Computed values

Q: What does r2SCAN give for an O atom (bonded to 1 In and 2 Zn; to 2 In and 1 Zn without the defect; 2.15 Å from the defect) at an O vacancy (charge +2; the missing O was bonded to 2 In and 1 Zn; nearest metals Zn at 2.0 Å, In at 2.5 Å, In at 2.6 Å, Zn at 2.8 Å and Zn at 3.0 Å) in a-InGaZnO₄ cooled at a rate of 270 × 10¹² K/s (remark: such values missed their lab check; a learned potential made the glass; includes a lasting rearrangement of the glass)?
A: The NQCC C_Q for ¹⁷O is 6.18 MHz and the η (EFG) is 0.04.